La5GeBi2 (Pbam) was studied in r2SCAN+rVV10, where its mean Bader charge (La) equals 1.10 e, its mean Bader charge (Ge) equals -2.00 e and its mean Bader charge (Bi) equals -1.75 e.